{"formula": "TiCoAl2", "sg": "P4/mmm, no. 123", "xc": "r2SCAN meta-GGA", "states at the Fermi level [per eV per atom]": 0.43}